PBEsol run on wolframite-type magnesium wolframate [#13], -3% biaxial strain in the (010) plane (remark: doubtful) finished: hole eff. mass (directional harmonic avg.) = 1.407 m₀